First-principles data

crystal & case & functional & remark & shortest O–Ru bond length [Å] & largest bond length d(O–Ru) [Å] & O(surface)-Hf(adsorbate) bond distance [Å] \\
\hline
Ru(0001), with a quarter layer of O in hcp hollows (2×2) & surface O atom (bonded to 2 Ru, and to Hf of the adsorbate; 0.5 Å above the adsorbate-free surface's top heavy atom) beside intact adsorbed HfI4, coverage 0.99 per nm² & r2SCAN+rVV10 & partly dissociated, with a bond stretched by over 18%; a bond of the surface opens & 2.14 & 2.19 & 1.92 \\